Computed values

* Ta3C2 in R-3m, Sc substituting for Ta (6-fold site), 1 in 21: PET-OMat-S (machine-learned potential) substitution energy -0.5 eV
* B5N2P2As in I-4m2, Si_B defect (next to 2 N), 1 out of 25: HSE06 (remark: doubtful: it includes the strain energy of another functional's geometry) substitution energy 1.6 eV
* LaFAt2 in R3m, S_At defect (site 1 of 2), 1 out of 14: SOGGA (remark: doubtful: it includes the strain energy of another functional's geometry) substitution energy 1.2 eV
* Heusler MnCo2Si in Fm-3m, Ir_Mn defect, 1 out of 8: r2SCAN (remark: doubtful: it includes the strain energy of another functional's geometry) substitution energy 2.0 eV
* W3MoCrN5 in P3m1, Bi_Mo defect, 1 out of 4: r2SCAN (remark: doubtful) substitution energy 2.2 eV
* YScN2 in Pmm2, Sb substituting for N (site 6 of 8), 1 in 16: HSE06 substitution energy 7.7 eV
* monoclinic Sr2SiO4, Ru_Si defect, 1 out of 4: PBEsol substitution energy 8.3 eV
* CsHg in P-1, Au_Hg defect (7-fold site), 1 out of 16: PBEsol substitution energy 0.0 eV
* KRhTe2 in R-3m, Pb substituting for Rh, 1 in 7: PET-OMat-S (machine-learned potential) substitution energy 0.7 eV
* Hf2PtS3Se3, P substituting for Se (site 1 of 3) in a sheet, 1 in 9: HSE06 (remark: doubtful: it includes the strain energy of another functional's geometry) substitution energy 2.2 eV
* 15R-SiC, Ge_Si defect (site 5 of 5), 1 out of 35: HSE06 (remark: doubtful: it includes the strain energy of another functional's geometry) substitution energy 1.4 eV
* ZrAl3 in C2/m, Hf_Zr defect, 1 out of 8: PET-MAD-S 1.6 (machine-learned potential) substitution energy 0.4 eV
* Ti4VC2N3 in R3m, S_N defect (site 3 of 3), 1 out of 12: PBEsol substitution energy 1.8 eV
* Li2VF6 in P4_2/mnm, Pb_Li defect, 1 out of 8: r2SCAN+rVV10 (remark: doubtful: it includes the strain energy of another functional's geometry) substitution energy 2.9 eV
* L12 Pt3In, Ni_Pt defect, 1 out of 24: MACE-MPA-0 (machine-learned potential) substitution energy 0.3 eV
* La5Co2Te in Fmmm, Al_Co defect, 1 out of 8: MACE-MPA-0 (machine-learned potential) substitution energy -0.4 eV